Compound, Case, Theory, Remark, "Undoped-host energy of the conduction valley 0.25 of the way from K toward H, measured from the CBM [eV]", Variation with doping of Ec − E_CBM for the valley at 0.25 of the way from K to H [eV], "Valence-band maximum minus the K valence-valley energy, undoped host [eV]", Doped-minus-undoped depth of the valence valley at K below the valence band edge [eV]
2H-WSe2 (P63/mmc) with a substitutional O_Se density of 6.7×10²⁰ cm⁻³ (2.08% of the Se sublattice), "layered bulk, periodic dopants (q = 0), undoped r2SCAN+rVV10 cell, w/o SOC", r²SCAN on r²SCAN+rVV10 geometries, not checked against measurements, 0.255, -0.076, 0.224, 0.066
2H-MoSe2 (P63/mmc) with a substitutional Sb_Se density of 6.7×10²⁰ cm⁻³ (2.08% of the Se sublattice), "layered bulk, periodic dopants (q = 0), undoped r2SCAN+rVV10 cell, w/o SOC", TASK on r²SCAN+rVV10 geometries, not checked against measurements, 0.032, 0.024, 0.330, -0.114